Computed values

optB88-vdW//rev-vdW-DF2 predicts that CH3CH2OH* dissociation to CH2CH2OH* and H* on the Mo(110) surface at a Cp precoverage of 2.3 nm⁻² (1.75 nm² cell) (remark: the same calculation in rev-vdW-DF2 missed its lab check on clean surfaces' barriers; the clean surface's cell may differ in width) has an energy of the transition state less that on the clean surface, both relative to the gas of 0.27 eV.
optB88-vdW//rev-vdW-DF2 gives the reaction Rh(cod)(Cp)* → Rh(Cp)* + cod* on Rh(211) precovered with 7.9 O per nm² (1.78 nm² cell, cod: 1,5-cyclooctadiene) (remark: the same calculation in rev-vdW-DF2 missed its lab check on clean surfaces' barriers; DFT didn't follow the whole path; the clean surface's value is doubtful; it binds differently on the clean surface) an energy of the transition state less that on the clean surface, both relative to the gas of 2.27 eV.
optB88-vdW//rev-vdW-DF2 predicts that the surface reaction CH3OH(ads) → CH3O(ads) + H(ads) on Ru(10-15) precovered with 1.8 ethylcyclopentadienyl groups per nm² (1.69 nm² cell) (remark: the same calculation in rev-vdW-DF2 missed its lab check on clean surfaces' barriers; the clean surface's cell may differ in width) has an energy of the transition state less that on the clean surface, both relative to the gas of 0.30 eV.